* Ca3YPt4 (space group I4/mmm), +1.5% uniaxial strain along [001]: HSE06 computed band gap E_g 0.00 eV
* BaCu2O2 (space group I41/amd), +3% uniaxial strain along [001], other dimensions held: optB88-vdW computed band gap E_g 1.84 eV
* C5 Hf2 Nb2 W1 (space group R3m), (0001) plane strained biaxially by -0.8%: PBEsol+DMFT computed band gap E_g 0.00 eV
* Ga2 Hf3 (space group P4/mbm), (001) plane strained biaxially by +1%: r²SCAN computed band gap E_g 0.00 eV
* Ge2 Ru1 V5 (space group P-4m2), uniaxially strained by -2.4% along [100], zero transverse strain: HSE06 computed band gap E_g 0.00 eV
* Ge1 Ti1 Zr1 (space group P-62m), pressure: 5 GPa: LDA computed band gap E_g 0.00 eV
* Sr2BaPBi (space group P4/mmm): LDA computed band gap E_g 0.00 eV
* Sr2CoTaO6 (space group Fm-3m): WC computed band gap E_g 0.60 eV